1. rhombohedral Pb<sub>4</sub>SSe<sub>2</sub>Te in R3m, rhombohedral: r2SCAN-L atomic volume 30.2 Å³/atom
2. hexagonal Ni<sub>2</sub>Mo in P6/mmm, hexagonal: WC (remark: doubtful: it includes the strain energy of another functional's geometry) enthalpy of formation -0.09 eV/atom
3. hexagonal Co<sub>3</sub>HoB<sub>2</sub> in P6/mmm, hexagonal: LDA+U (remark: doubtful) DOS within ~0.2 eV of E<sub>F</sub> 0.553 states/eV per atom, near-E<sub>F</sub> spin polarization -3.65 %
4. BaLa4Y4 in I4/mmm: HSE06 DOS within ~0.2 eV of E<sub>F</sub> 1.359 states/eV per atom
5. triclinic Cr<sub>3</sub>Mo<sub>3</sub>W<sub>6</sub>C<sub>7</sub>N<sub>5</sub> in P1, triclinic, +1% biaxial strain parallel to (001), zero out-of-plane strain: r2SCAN average nearest-neighbor distance 2.126 Å, shortest W–neighbor distance in the first coordination shell 2.144 Å, maximum first-shell bond length around tungsten 2.264 Å
6. HfTaW2O8 in C2/m: r2SCAN enthalpy of formation -2.54 eV/atom
7. rhombohedral GaNiSi<sub>2</sub>O<sub>6</sub> in R3, rhombohedral: PBEsol enthalpy of formation -1.90 eV/atom
8. cubic CoIrScSi in F-43m, cubic: PBEsol+SOC DOS within ~0.2 eV of E<sub>F</sub> 0.328 states/eV per atom, largest local spin magnetic moment μ<sub>spin</sub> 0.930 μ_B, maximum absolute site-resolved orbital moment m<sub>orb</sub> 0.016 μ_B
9. LiAg2SbSe4 in I-4: r2SCAN m<sub>h</sub>* (harmonic average over directions) 0.322 m_e
10. tetragonal Pt<sub>3</sub>OsY<sub>2</sub>Si<sub>4</sub> in P-4m2, tetragonal, (001) in-plane biaxial strain of -2.4%: vdW-DF DOS within ~0.2 eV of E<sub>F</sub> 0.358 states/eV per atom
11. orthorhombic PbS in Cmcm, orthorhombic: LDA median optical transition energy 2.912 eV
12. trigonal Cd<sub>5</sub>HgS<sub>4</sub>Te<sub>2</sub> in P3m1, trigonal: AM05 enthalpy of formation -0.43 eV/atom
13. trigonal WNb<sub>6</sub>TaC<sub>4</sub> in P3m1, trigonal: LDA (remark: doubtful: it includes the strain energy of another functional's geometry) enthalpy of formation -0.49 eV/atom
14. orthorhombic HfBa<sub>2</sub>OS<sub>3</sub> in Immm, orthorhombic: SevenNet-0 (machine-learned potential) lowest q = 0 optical phonon frequency ν<sub>opt</sub> (minus sign if imaginary) 32.02 1/cm
15. monoclinic Cd<sub>3</sub>MnMg<sub>4</sub>S<sub>4</sub>Te<sub>4</sub> in Cm, monoclinic, uniaxially strained by +4.5% along [010]: r2SCAN net magnetization 0.31 Bohr magnetons per atom
16. orthorhombic Zn<sub>4</sub>RuMn in Immm, orthorhombic: MACE-MPA-0 (machine-learned potential) (remark: not the ground state) compression modulus 129 GPa